DFT results

With PET-MAD-S 1.6 (machine-learned potential), we obtain for SrSnS2 (Cm) a V/N of 26.9 A^3/atom.